DFT results

* F₇InLuY (Amm2, no. 38): DFT-r2SCAN electron effective mass m* 1.01 m_e
* W2Ru5Cu (Amm2): DFT-r2SCAN electron-phonon coupling constant λ 0.364, electron mean free path at 300 K 5.257 nm
* Na2Pd3 (C2/m): DFT-HSE06 calculated energy band gap 0.00 eV
* LaP₄Y₃ (Pm-3m, no. 221): DFT-PBEsol atomic volume 23.2 Å³ per atom
* CsClF (I4/mmm): DFT-r2SCAN atomic volume 28.7 Å³ per atom
* HIrS₂ (R3m, no. 160): TPSS formation energy from the elements -0.21 eV per atom
* Ga₃Mg (P4/mmm, no. 123): DFT-PBEsol (remark: without LO-TO splitting) top zone-centre optical mode 230 cm-1
* In6Al2P5As3 (Cm): PET-OMat-S (machine-learned potential) lowest Γ-point phonon frequency excluding acoustic modes (imaginary reported as negative) 45.83 cm-1
* SiTi₃Zn₂Zr₃ (P-62m, no. 189): PET-OMAD-S (machine-learned potential) Hill-averaged shear modulus GH 32.32 GPa, Hill-averaged Young's modulus 87.85 GPa, elastic constant C11 150.8 GPa, elastic constant C12 64.62 GPa, elastic constant C13 97.17 GPa, elastic constant C33 115.2 GPa
* PbSi₇ (R3, no. 146): DFT-r2SCAN calculated energy band gap 0.00 eV
* CaO₆Sc₂Ti (R-3, no. 148): DFT-PBEsol (remark: doubtful) directionally averaged hole effective mass (harmonic mean) 1.127 m_e
* Ru2AgCu3 (Amm2), at 6 GPa: DFT-PBEsol (remark: without LO-TO splitting) top zone-centre optical mode 255 cm-1